Simulation summary

formula, symmetry, system, functional, remark, mean atomic volume [Å3/atom]
rhombohedral CsOsF6, "R-3, #148", under uniaxial strain of +3% in the [1-100] direction, GGA-PBEsol, doubtful: two programs disagree under PBEsol, 18.7